First-principles data

* Mo4S4SeTe3 (P3m1), V substituting for Mo (next to 6 S), 25% V: LDA (remark: doubtful: the moment doesn't fit the electron count, so bands are partly filled on this k-mesh) M_tot per cell 0.696 μB, maximum local spin moment 0.776 μB
* InGa2Al3N6 (P3m1), neutral missing aluminum atom (v_Al) (site 2 of 3), calculated in a cell of 36 atoms: PBE+D3(BJ) (remark: doubtful: the moment doesn't fit the electron count, so bands are partly filled on this k-mesh) M_tot per cell 2.75 μB, maximum local spin moment 0.423 μB
* GaAlN2 (P3m1), Pb substituting for Ga (site 1 of 2), 25% Pb: WC (remark: doubtful: the moment doesn't fit the electron count, so bands are partly filled on this k-mesh) M_tot per cell 0.654 μB, maximum local spin moment 0.239 μB
* TiSnO4 (I-4m2), gallium replacing tin (Ga_Sn), 1 of 5 replaced: PBE M_tot per cell 1 μB, maximum local spin moment 0.243 μB
* GeSi11 (Cm), neutral missing silicon atom (v_Si) (site 9 of 11), calculated in a cell of 36 atoms: r2SCAN (remark: doubtful) M_tot per cell 0.500 μB, maximum local spin moment 0.138 μB
* ZnSnN2 (R3m), neutral zinc antisite on the tin site (Zn_Sn), calculated in a cell of 28 atoms: LDA (remark: doubtful) M_tot per cell 0.000 μB
* ordered AlP0.5As0.5 (R3m), zinc replacing aluminum (Zn_Al) (next to 4 As), 1 of 16 replaced: revPBE+D3(BJ) (remark: doubtful: the moment doesn't fit the electron count, so bands are partly filled on this k-mesh) M_tot per cell 0.551 μB, maximum local spin moment 0.107 μB
* Na3H6VO7 (R3), neutral Na vacancy, 34-atom cell: PBE (remark: doubtful) M_tot per cell 0.999 μB